formula, symmetry, case, theory, remark, result
K4Au2PBi, "Amm2, No. 38", -2% uniaxial deformation along [100], DFT-PBEsol, doubtful, directionally averaged hole effective mass (harmonic mean) 1.217 m₀
GaAl2PAs2, "Imm2, No. 44", shear strain of +2.25% between the [100] and [001] directions, DFT (LDA), -, directionally averaged hole effective mass (harmonic mean) 0.235 m₀; strain energy Es 1.950 meV atom⁻¹; shear stress 1.285 GPa
C22H24Te4, "P-1, No. 2", -, r²SCAN+D3(BJ), -, directionally averaged hole effective mass (harmonic mean) 3.479 m₀
C15H7Cl2N4O2, "P21/c, No. 14", pressure: 0.5 GPa, r²SCAN+D4, -, directionally averaged hole effective mass (harmonic mean) 1.075 m₀
SnPb3Se3Te, "Amm2, No. 38", -, TASK, doubtful, directionally averaged hole effective mass (harmonic mean) 0.102 m₀
thorium thallium gold selenide (ThTlAuSe3), "Cmcm, No. 63", -, BEEF-vdW, -, directionally averaged hole effective mass (harmonic mean) 1.216 m₀; median optical transition energy 3.973 eV
ZrSiC2, "P3m1, No. 156", under biaxial strain of -0.75% in the (0001) plane, DFT-PBEsol, doubtful: the gap is so narrow that the bands may be inverted, directionally averaged hole effective mass (harmonic mean) 0.226 m₀
tetragonal scheelite NbLuO4, -, "(001) plane strained biaxially by +2.4%, remaining dimensions unchanged", DFT-r2SCAN, doubtful, directionally averaged hole effective mass (harmonic mean) 2.202 m₀
Ga3In2P4Sb, "Cm, No. 8", at the lattice parameters of In2Al3P4Sb, DFT-r2SCAN, -, directionally averaged hole effective mass (harmonic mean) 0.166 m₀
Cs2NiBrCl5, I4mm, -1.2% biaxial strain in the (001) plane, DFT-PBEsol, doubtful, directionally averaged hole effective mass (harmonic mean) 1.459 m₀
C6H9N3S2, "P21, No. 4", under biaxial strain of -3% in the (001) plane, OFR2, doubtful, directionally averaged hole effective mass (harmonic mean) 4.265 m₀
C6H11NO2, "P-1, No. 2", "+1.5% [010] uniaxial strain, lateral dimensions fixed", r²SCAN+D3(BJ), doubtful: a label or description may not fit the structure that was computed, "directionally averaged hole effective mass (harmonic mean) 4.434 m₀; uniaxial stress (+ tensile, − compressive) 0.305 GPa"